Simulation summary

Within DFT (LDA), Hf4Fe3Pt [Pmmm] is found to have a DOS within ~0.2 eV of E$_{F}$ of 0.695 states/eV per atom, a spin polarisation near the Fermi level of 41.85 % and a maximum site-projected spin moment of 0.756 μ_B.
Cr5Mo2 [I4/mmm] was studied in revTPSS, where its DOS within ~0.2 eV of E$_{F}$ equals 0.753 states/eV per atom.
Hf3Ti3CoSb2 [P-62m] (on the lattice of Hf3Zr3CoSb2) was studied in rSCAN, where its DOS within ~0.2 eV of E$_{F}$ equals 0.828 states/eV per atom.
cubic TiLaO$_{3}$ was studied in DFT (LDA), where its DOS within ~0.2 eV of E$_{F}$ equals 0.396 states/eV per atom.
UNaSe$_{4}$ [R$\bar{3}$m, rhombohedral] was studied in MS-PBEl (remark: doubtful: this method may have relaxed the cell to another structure than the given one), where its DOS within ~0.2 eV of E$_{F}$ equals 0.830 states/eV per atom.
Within WC, Bi$_{2}$AgCa [P4/nmm, tetragonal] is found to have a DOS within ~0.2 eV of E$_{F}$ of 0.483 states/eV per atom.
L10 CuAu was studied in DFT-HSE06, where its DOS within ~0.2 eV of E$_{F}$ equals 0.225 states/eV per atom and its mean Fermi speed equals 13.54 10⁵ m/s.
In$_{3}$AuRh$_{4}$ [P4/mmm, tetragonal] was studied in DFT-PBEsol, where its DOS within ~0.2 eV of E$_{F}$ equals 0.561 states/eV per atom.
Pt$_{5}$Sc [P6/mmm, hexagonal] was studied in DFT-PBEsol, where its DOS within ~0.2 eV of E$_{F}$ equals 0.767 states/eV per atom.
Mo$_{3}$W$_{2}$Ta$_{3}$ [Imm2, orthorhombic] (+1% biaxial strain in the (010) plane, other dimensions held) was studied in DFT-PBEsol, where its DOS within ~0.2 eV of E$_{F}$ equals 0.526 states/eV per atom, its strain energy equals 5.703 meV atom⁻¹ and its direction-averaged in-plane stress σ$_{ip}$ (positive for tension) equals 5.729 GPa.
RuAg6Pd2 [Immm] was studied in GAM (remark: doubtful), where its DOS within ~0.2 eV of E$_{F}$ equals 0.763 states/eV per atom and its maximum site-projected spin moment equals 2.037 μ_B.
Within DFT-PBEsol, MoZr$_{5}$Si$_{4}$ [P4/m, tetragonal] is found to have a DOS within ~0.2 eV of E$_{F}$ of 0.469 states/eV per atom.
Within DFT-PBEsol, Ir$_{2}$C [Pnnm, orthorhombic] (on the lattice of Co2C) is found to have a DOS within ~0.2 eV of E$_{F}$ of 0.303 states/eV per atom.
Within DFT-r2SCAN, InAgAuCo [F$\bar{4}$3m, cubic] (remark: not the ground state) is found to have a DOS within ~0.2 eV of E$_{F}$ of 0.362 states/eV per atom, a mean Fermi speed of 9.676 10⁵ m/s, a spin polarisation near the Fermi level of -27.98 % and a maximum site-projected spin moment of 1.924 μ_B.
PbSiGe$_{6}$ [I$\bar{4}$, tetragonal] (-2.25% biaxial strain in the (110) plane) was studied in WC, where its DOS within ~0.2 eV of E$_{F}$ equals 0.028 states/eV per atom.
W2RuB2 [P4/mbm] was studied in DFT-PBEsol, where its DOS within ~0.2 eV of E$_{F}$ equals 0.626 states/eV per atom.
Within DFT-r2SCAN, PdPt$_{4}$MgSb [P4/mmm, tetragonal] (+1.5% biaxial strain in the (001) plane) is found to have a DOS within ~0.2 eV of E$_{F}$ of 0.371 states/eV per atom, a strain energy of 5.149 meV atom⁻¹ and a direction-averaged in-plane stress σ$_{ip}$ (positive for tension) of 3.100 GPa.
Ga$_{2}$Ca [P6/mmm, hexagonal] was studied in WC, where its DOS within ~0.2 eV of E$_{F}$ equals 0.436 states/eV per atom and its mean Fermi speed equals 7.085 10⁵ m/s.
Pt$_{2}$Si$_{3}$ [P6$_{3}$/mmc, hexagonal] (+1% biaxial strain in the (10-10) plane) was studied in DFT-HSE06, where its DOS within ~0.2 eV of E$_{F}$ equals 0.213 states/eV per atom.
Within DFT (LDA), In$_{2}$Pd [I4/mcm, tetragonal] (remark: doubtful) is found to have a DOS within ~0.2 eV of E$_{F}$ of 0.379 states/eV per atom.
Ag$_{4}$PdCa$_{5}$ [P4/mmm, tetragonal] (-0.5% uniaxial strain along [100]) was studied in rev-vdW-DF2, where its DOS within ~0.2 eV of E$_{F}$ equals 0.604 states/eV per atom.
Within SCAN+rVV10, Pd$_{2}$MgCaSi$_{2}$ [P$\bar{3}$m1, trigonal] is found to have a DOS within ~0.2 eV of E$_{F}$ of 0.378 states/eV per atom.
Ga$_{3}$Zn [Cmmm, orthorhombic] was studied in DFT-PBEsol, where its DOS within ~0.2 eV of E$_{F}$ equals 0.325 states/eV per atom and its mean Fermi speed equals 12.96 10⁵ m/s.
Within DFT-PBEsol, ZrIr6Al [P4/mmm] is found to have a DOS within ~0.2 eV of E$_{F}$ of 0.854 states/eV per atom, a G$_{VRH}$ of 135.7 GPa, a VRH-averaged elastic modulus E of 353.9 GPa, a stiffness matrix element C11 of 405.8 GPa, a stiffness matrix element C12 of 244.6 GPa and a stiffness matrix element C13 of 251.5 GPa.
Within HSE12s, Cu$_{4}$Pt$_{3}$ [R3m, rhombohedral] (-2% biaxial strain in the (0001) plane) is found to have a DOS within ~0.2 eV of E$_{F}$ of 0.293 states/eV per atom.
Within DFT-HSE06, Ni$_{4}$CoRu$_{2}$ [Imm2, orthorhombic] is found to have a DOS within ~0.2 eV of E$_{F}$ of 0.430 states/eV per atom, a spin polarisation near the Fermi level of -24.59 % and a maximum site-projected spin moment of 2.109 μ_B.
Fe5Co2Pt [R3m] (+4.5% biaxial strain in the (0001) plane, other dimensions held) was studied in DFT-HSE06, where its DOS within ~0.2 eV of E$_{F}$ equals 0.292 states/eV per atom, its spin polarisation near the Fermi level equals -14.00 %, its maximum site-projected spin moment equals 3.422 μ_B, its strain energy equals 58.47 meV atom⁻¹ and its direction-averaged in-plane stress σ$_{ip}$ (positive for tension) equals 14.82 GPa.
V$_{6}$O [P$\bar{3}$1m, trigonal] was studied in TM, where its DOS within ~0.2 eV of E$_{F}$ equals 1.430 states/eV per atom.
ordered BaCuP$_{0.5}$As$_{0.5}$ [P$\bar{6}$m2, hexagonal] was studied in DFT-PBEsol, where its DOS within ~0.2 eV of E$_{F}$ equals 0.169 states/eV per atom.
Hf$_{2}$CSe MAX phase (+2.4% biaxial strain in the (0001) plane) was studied in rev-vdW-DF2, where its DOS within ~0.2 eV of E$_{F}$ equals 0.186 states/eV per atom.
UIr3B2 [P6/mmm] (+1.5% uniaxial strain along [0001]) was studied in DFT-r2SCAN, where its DOS within ~0.2 eV of E$_{F}$ equals 0.446 states/eV per atom, its spin polarisation near the Fermi level equals 48.32 %, its maximum site-projected spin moment equals 2.092 μ_B, its strain energy equals 2.634 meV atom⁻¹ and its σ$_{uniaxial}$ (tensile > 0) equals 4.501 GPa.
Within r2SCAN+rVV10, GaRuV [P6$_{3}$/mmc, hexagonal] is found to have a DOS within ~0.2 eV of E$_{F}$ of 0.652 states/eV per atom.